DFT results

At the DFT (PBEsol) level, the (001) face of α-MgH₂ (4.5 Å thick film) shows an EA of 2.05 eV.